Computed values

At the SevenNet-l3i5 (machine-learned potential) level, InRh2Fe (No. 123) (P = 9 GPa) (remark: doubtful: it relaxed to a cell whose proportions differ from the given one's by over 8%) shows a lowest ω_opt(Γ) (< 0 if imaginary) of 81.95 cm^-1.

At the SevenNet-0+D3(BJ) (machine-learned potential) level, SrCF (C2/m) shows a lowest ω_opt(Γ) (< 0 if imaginary) of 60.13 cm^-1.

At the PET-OMAD-S+D3(BJ) (machine-learned potential) level, Zn5MgTe6 (No. 25) shows a lowest ω_opt(Γ) (< 0 if imaginary) of 32.47 cm^-1, a κl,avg (300 K) of 9.843 W m⁻¹ K⁻¹ and an isotopically pure lattice thermal conductivity κ_pure at 300 K, averaged over x, y and z of 10.21 W m⁻¹ K⁻¹.

At the N12 level, CuNa4KO2Se (No. 123) (under uniaxial strain of +3% in the [001] direction) shows a lowest ω_opt(Γ) (< 0 if imaginary) of -122.2 cm^-1, a relative permittivity εr (electronic contribution, averaged over directions) of 3.505 and a polarization-averaged long-wavelength refractive index of 1.872.